First-principles data

- rhombohedral C7 Nb2 Ta2 V3 (R-3m): optB88-vdW electronic DOS in a window of about ±0.4 eV centered on the Fermi energy 0.485 states/eV per atom
- Ag5Cu3 (C2/m), Co substituting for Cu (12-fold site), 1 in 9: DFT-PBEsol (remark: doubtful) electronic DOS in a window of about ±0.4 eV centered on the Fermi energy 0.372 states/eV per atom
- hexagonal Ir3 Ru3 W2 (P-6m2), V<sub>Ir</sub><sup>0</sup> center, 24-site supercell: DFT-HSE06 electronic DOS in a window of about ±0.4 eV centered on the Fermi energy 0.422 states/eV per atom
- trigonal Ba1 Ca1 Cu2 Si2 (P-3m1), Ca<sub>i</sub><sup>0</sup> center, 24-site supercell: DFT-HSE06 electronic DOS in a window of about ±0.4 eV centered on the Fermi energy 0.337 states/eV per atom
- tetragonal Al1 Cu4 Ge3 Y2 (P-4m2), Zn<sub>Al</sub> center, sublattice concentration 1/4: DFT-HSE06 electronic DOS in a window of about ±0.4 eV centered on the Fermi energy 0.271 states/eV per atom
- rhombohedral Ca2 Ga2 Sr1 Zn2 (R-3m), Ga<sub>i</sub><sup>0</sup> center, 28-site supercell: vdW-DF3-opt2 electronic DOS in a window of about ±0.4 eV centered on the Fermi energy 0.429 states/eV per atom
- Sn7Ge6Si3 (P3m1), neutral Sn vacancy (site 6 of 7), 48-atom cell: HISS electronic DOS in a window of about ±0.4 eV centered on the Fermi energy 0.130 states/eV per atom
- orthorhombic C4 Nb1 Sc1 Ti1 Zr1 (Imma): DFT-r2SCAN electronic DOS in a window of about ±0.4 eV centered on the Fermi energy 0.165 states/eV per atom, mixing enthalpy with respect to Imma ScZr<sub>2</sub>NbC<sub>4</sub> and Imma ScTi<sub>2</sub>NbC<sub>4</sub> 38.62 meV per atom